DFT results

WRuIr2O8 (Cmm2), +2% uniaxial strain along [100] by PET-MAD-S 1.6 (machine-learned potential) => volume per atom 11.0 Å^3/atom